First-principles data

[r2SCAN+rVV10] Bi2Ga3In2 (C2/m): mean Bader basin volume (In) = 24.8 Å³, mean Bader basin volume (Ga) = 20.5 Å³, mean Bader basin volume (Bi) = 31.5 Å³
[r2SCAN+rVV10] AmO2(IO3)2 (P21/c): mean Bader basin volume (Am) = 13.6 Å³, mean Bader basin volume (I) = 17.3 Å³, mean Bader basin volume (O) = 15.4 Å³
[r2SCAN+rVV10] Bi2SbSe4 (C2/m): mean Bader basin volume (Bi) = 25.1 Å³, mean Bader basin volume (Sb) = 25.0 Å³, mean Bader basin volume (Se) = 33.6 Å³
[r2SCAN+rVV10] BiSn2Ba (Cmcm): mean Bader basin volume (Ba) = 29.8 Å³, mean Bader basin volume (Sn) = 34.4 Å³, mean Bader basin volume (Bi) = 38.9 Å³
[DFT (r2SCAN)] ZrNiAl-type SnPdYb: mean Bader basin volume (Yb) = 16.1 Å³, mean Bader basin volume (Pd) = 23.6 Å³, mean Bader basin volume (Sn) = 25.1 Å³
[r2SCAN+rVV10] Sc2I2Br (C2/m): mean Bader basin volume (Sc) = 17.0 Å³, mean Bader basin volume (I) = 46.1 Å³, mean Bader basin volume (Br) = 34.9 Å³
[DFT (r2SCAN)] Cu2Sb-type AlMnGe (P4/nmm): mean Bader basin volume (Mn) = 12.8 Å³, mean Bader basin volume (Al) = 8.4 Å³, mean Bader basin volume (Ge) = 23.3 Å³
[DFT (r2SCAN)] LaPdGa2Ge (Imm2): mean Bader basin volume (La) = 22.3 Å³, mean Bader basin volume (Pd) = 20.8 Å³, mean Bader basin volume (Ga) = 17.1 Å³, mean Bader basin volume (Ge) = 20.6 Å³
[DFT (r2SCAN)] Pd3IrSr2Ge4 (P-4m2): mean Bader basin volume (Sr) = 17.8 Å³, mean Bader basin volume (Ir) = 23.4 Å³, mean Bader basin volume (Pd) = 21.0 Å³, mean Bader basin volume (Ge) = 18.1 Å³
[r2SCAN+U] MoFe2Ba3O9 (P-3m1): mean Bader basin volume (Ba) = 20.8 Å³, mean Bader basin volume (Fe) = 7.8 Å³, mean Bader basin volume (Mo) = 8.3 Å³, mean Bader basin volume (O) = 12.4 Å³
[r2SCAN+rVV10] C13H13ClN2O2 (P2_1): mean Bader basin volume (C) = 9.7 Å³, mean Bader basin volume (H) = 5.4 Å³, mean Bader basin volume (O) = 16.8 Å³, mean Bader basin volume (N) = 15.5 Å³, mean Bader basin volume (Cl) = 30.9 Å³
[r2SCAN+rVV10] C12H14N2O2S2 (P-1): mean Bader basin volume (C) = 9.0 Å³, mean Bader basin volume (H) = 5.9 Å³, mean Bader basin volume (O) = 15.7 Å³, mean Bader basin volume (N) = 13.4 Å³, mean Bader basin volume (S) = 29.0 Å³
[r2SCAN+rVV10] C8H8N2O2 (P-1): mean Bader basin volume (C) = 9.8 Å³, mean Bader basin volume (H) = 5.9 Å³, mean Bader basin volume (O) = 15.4 Å³, mean Bader basin volume (N) = 7.9 Å³
[DFT (r2SCAN)] InNiNb (F-43m): mean Bader basin volume (Nb) = 16.3 Å³, mean Bader basin volume (Ni) = 16.4 Å³, mean Bader basin volume (In) = 20.2 Å³
[DFT (r2SCAN)] Al3FeHf3Ge2 (P-62m): mean Bader basin volume (Hf) = 15.1 Å³, mean Bader basin volume (Fe) = 25.7 Å³, mean Bader basin volume (Al) = 8.7 Å³, mean Bader basin volume (Ge) = 25.7 Å³
[r2SCAN+U] InFeF5 (Immm): mean Bader basin volume (Fe) = 11.8 Å³, mean Bader basin volume (In) = 10.8 Å³, mean Bader basin volume (F) = 16.4 Å³
[r2SCAN+rVV10] Bi2TeSeBr2 (P3m1): mean Bader basin volume (Bi) = 24.8 Å³, mean Bader basin volume (Te) = 41.4 Å³, mean Bader basin volume (Se) = 35.1 Å³, mean Bader basin volume (Br) = 36.9 Å³
[r2SCAN+rVV10] IrPd2Te6 (C2/m): mean Bader basin volume (Pd) = 18.0 Å³, mean Bader basin volume (Ir) = 20.2 Å³, mean Bader basin volume (Te) = 30.8 Å³
[r2SCAN+U] IrFe2Ba3O9 (P-3m1): mean Bader basin volume (Ba) = 20.8 Å³, mean Bader basin volume (Fe) = 7.8 Å³, mean Bader basin volume (Ir) = 10.4 Å³, mean Bader basin volume (O) = 12.1 Å³
[r2SCAN+U] AlFeSr2O6 (Fm-3m): mean Bader basin volume (Sr) = 14.4 Å³, mean Bader basin volume (Fe) = 6.2 Å³, mean Bader basin volume (Al) = 3.2 Å³, mean Bader basin volume (O) = 11.6 Å³
[r2SCAN+U] CoK2Br2F2 (C2/m): mean Bader basin volume (K) = 20.4 Å³, mean Bader basin volume (Co) = 11.2 Å³, mean Bader basin volume (Br) = 38.0 Å³, mean Bader basin volume (F) = 15.6 Å³
[DFT (r2SCAN)] MnCa2LiH6 (Fm-3m): mean Bader basin volume (Li) = 3.1 Å³, mean Bader basin volume (Ca) = 12.7 Å³, mean Bader basin volume (Mn) = 12.2 Å³, mean Bader basin volume (H) = 8.2 Å³
[DFT (r2SCAN)] AgPtPdFe (P4mm): mean Bader basin volume (Fe) = 9.8 Å³, mean Bader basin volume (Pd) = 16.7 Å³, mean Bader basin volume (Pt) = 18.2 Å³, mean Bader basin volume (Ag) = 15.7 Å³
[r2SCAN+rVV10] InTl4SbCl12 (P4/mmm): mean Bader basin volume (Tl) = 30.5 Å³, mean Bader basin volume (In) = 13.0 Å³, mean Bader basin volume (Sb) = 12.1 Å³, mean Bader basin volume (Cl) = 28.2 Å³